Calculated properties

CrS3Th (Pnma, #62), (001) slab, 8.8 Å film | HSE (remark: not the ground state) | highest spin moment of any atom: 3.388 μ_B
La2MgMnO6 (R-3, #148) | LDA | highest spin moment of any atom: 2.837 μ_B
F6MgMn2 (R-3, #148), (0001) slab, 10.1 Å film | HSE12 | highest spin moment of any atom: 4.483 μ_B
AuCoO2 (R-3m, #166), (11-20) slab, 10.0 Å film | HSE12s | highest spin moment of any atom: 3.070 μ_B
O4TiV (Pmma, #51), (100) slab, 7.6 Å film | r²SCAN (remark: doubtful: the result may have an error that comes from the set-up or the analysis) | highest spin moment of any atom: 1.234 μ_B
Br2Cl2MnNa2 (Pmm2, #25) | HLE16 | highest spin moment of any atom: 4.662 μ_B
VNb4O12 (P1) | MS-B86bl | highest spin moment of any atom: 0.970 μ_B
H6K2Mn (Fm-3m, #225), bismuth on the manganese site, 1 in 4 | rVV10 | highest spin moment of any atom: 3.019 μ_B